Simulation summary

Calculations on the surface reaction CH$_3$CH$_2$OH_ads → CH$_3$CH$_2$O_ads + H_ads on Mo(110) with 2.7 × 10¹⁴ cm⁻² of preadsorbed CH$_2$CHCH$_2$ (in-plane cell area 1.12 nm²) with rev-vdW-DF2 yield a O-H distance in the transition state (breaking bond) of 1.17 Å, a magnitude of the transition state's imaginary frequency (rigid slab) of 910 cm-1, a net Bader charge on the adsorbate in the transition state of -0.37 e and a zero-point correction to the forward barrier of -0.17 eV.